Simulation summary

[sX-LDA] Ga₂Se₂S (Cm): calculated VBM–CBM gap = 1.53 eV
[r2SCANh] RbKPdBr4 (Pmmm): calculated VBM–CBM gap = 2.32 eV
[hybrid DFT (HSE06)] RbCdIrBr₄Cl₂ (C2), +2.4% (100) biaxial strain: calculated VBM–CBM gap = 3.30 eV
[DFT-PBEsol] Ta₃NbV₆Al₂ (R3m): calculated VBM–CBM gap = 0.00 eV
[DFT (LDA)] MnGa2Al6 (P-62m): calculated VBM–CBM gap = 0.00 eV
[DFT (r2SCAN)] Zr₆Si₂P (P-62m), same cell size and shape as Zr₆Al₂P: calculated VBM–CBM gap = 0.00 eV
[hybrid DFT (HSE06)] ordered Si₀.₅Ge₀.₅ (Imm2): calculated VBM–CBM gap = 0.55 eV; vs experiment: Si0.5Ge0.5 (alloy, amorphous): optical gap = 1.43 eV (film, hydrogenated a-Si,Ge:H, about 50 at.% Ge, magnetron sputtered, Tauc plot)
[DFT (r2SCAN)] RbAlSi (P-6m2): calculated VBM–CBM gap = 0.51 eV